Calculated properties

Compound  System  Functional  Remark  E_seg,min (bulk interstitial reference in CuAl₂, negative = bound) [eV]
H interstitial at the coincidence-site interface between θ-CuAl₂(001) (Al-terminated) and WC-type TaN(0001) (Ta-terminated)  areal solute density 1/1.08 nm⁻², commensurate 3:15 surface cells, θ = 15°, ε(TaN) = 0.1%, -3.7%  PBEsol  not checked against measurements; an idealized interface, with no sites tried inside the TaN  -0.49